First-principles data

1. surface reaction SiH2Cl2* → SiH2Cl* + Cl* on NiSi (111), Ni/Si-terminated, carrying 1.9 EtCp per nm² beforehand, slab area 1.54 × 10⁻¹⁴ cm² per cell: harmonic transition-state theory on RPBE//rev-vdW-DF2 (remark: any barrier to entering the layer is left out; only an estimate, as no saddle converged) log10 of the reaction probability per collision from the gas (300 °C, if the layer doesn't block it) -8.5
2. reaction [NbO(OH)3(H2O)2] + Br⁻ + H⁺ ⇌ [NbOBr(OH)2(H2O)2] + H2O in aqueous solution: r2SCAN-D4/SMD//B3LYP-D4 with 12 explicit outer waters (remark: not checked against measurements, and ωB97M-V/SMD's mean absolute error on binding constants is 2.5 log units) log10 of the equilibrium constant at 25 °C -2.7
3. wurtzite AlN, C_N–H_i complex, C1-symmetric defect with net charge +4: RPBE at r2SCAN's lattice (remark: the structure may be metastable in r2SCAN) bond length H-C (at the defect) 1.084 Å
4. TaN (P-6m2), Ir migration by the vacancy mechanism, on N's site, paired with a vacancy of N: PBEsol on r2SCAN geometries (remark: not checked against measurements) solute-vacancy binding energy (positive if they attract) 1.29 eV
5. an intermediate of the gas-phase reaction Ru(C2H5)Cp(CO)2 + Si(OH)3(Si(OH)3) → Ru(Si(OH)3)(C2H5)(CO)2 + Si(OH)3(cyclo[CHCHCHCHCH]), singlet, whose only reacting bonds are the old Ru-C and the new Ru-Si; second reactant: a molecular model of an oxygen vacancy, which is an Si-Si bond; surface modeled: silica: PW6B95-D3(BJ)//ωB97X-D3(BJ) (remark: not checked against measurements) enthalpy at 298 K relative to the separated reactants 108.2 kJ/mol
6. bare ruthenium (0001) substrate, band of the in-plane vibration of H bonded to three Ru (mixed with the up-and-down vibration of H bonded to three Ru; the higher in wavenumber of 2 such; one mode per cell) at the reacting site before the step SiH3* → SiH2* + H* (earlier: SiH4 dissociates at its bond to H), computational cell 1.0 nm² in area: rev-vdW-DF2 (remark: not checked against measurements; other bonds also changed, which the equation doesn't show) infrared intensity (per cell, field normal to the surface) 0.5 km/mol
7. baddeleyite-type HfO2, Ca_Hf, charge -1, spin 1/2, about C1 symmetry, nucleus: O with 2 Hf at 2.09 to 2.20 Å and 1 Ca at 2.28 Å, with the most spin: DD-PBE0 on HSE06 geometries (remark: this charge is never the stable one) isotropic ¹⁷O hyperfine coupling a -39.9 MHz, axial ¹⁷O hyperfine coupling b (A∥ = a + 2b) -122 MHz, quadrupole coupling eQVzz/h of ¹⁷O -14.8 MHz, net spin on the atom (in its Voronoi cell) 0.826 electrons
8. single interstitial Co atom in a-Hf2Si2O5N2, Fermi level in the centre of the gap: DFT (r2SCAN) (remark: not checked against measurements; a learned potential made the glass) most stable charge state 2 e